formula, system, theory, remark, tensile stress at 20.25% strain [GPa], tensile stress at 21% strain [GPa]
Zn substituting for Cu at the Σ5 (210)[001] symmetric tilt grain boundary in fcc Cu, "one Zn atom per 0.14 nm² of boundary, pulled along its normal at 0 K with the lateral lattice held, 30-site bicrystal 3.6 Å across at its narrowest with boundaries 12 Å apart, strain counted from the clean bicrystal's length, tension positive", r2SCAN meta-GGA, not fully relaxed, 12.5, 11.2